First-principles data

SrAu2AgAl2 (P-3m1) | DFT (PBEsol) (remark: without LO-TO splitting) | highest Γ-point phonon frequency 279 cm-1
Sc4AgAl3 (Pmmm) | hybrid DFT (HSE06) (remark: without LO-TO splitting) | highest Γ-point phonon frequency 331 cm-1
Mg3Te2S (Cc), (001) plane strained biaxially by +0.75% | DFT (r2SCAN) (remark: without LO-TO splitting) | highest Γ-point phonon frequency 312 cm-1
Sn3Si5GeC3 (Cm), (001) plane strained biaxially by +3% | DFT (r2SCAN) (remark: without LO-TO splitting) | highest Γ-point phonon frequency 706 cm-1
FeRu3Ga12 (Amm2), +3.6% biaxial strain in the (001) plane, other dimensions held | hybrid DFT (HSE06) (remark: without LO-TO splitting) | highest Γ-point phonon frequency 314 cm-1
MnAlF5 (Immm), +2.4% biaxial strain parallel to (100), zero out-of-plane strain | DFT (r2SCAN) (remark: without LO-TO splitting) | highest Γ-point phonon frequency 673 cm-1
CuGaSnTe4 (I-4) | DFT (r2SCAN) (remark: without LO-TO splitting) | highest Γ-point phonon frequency 199 cm-1
AuAt (F-43m) | LDA+SOC (remark: without LO-TO splitting) | highest Γ-point phonon frequency 81 cm-1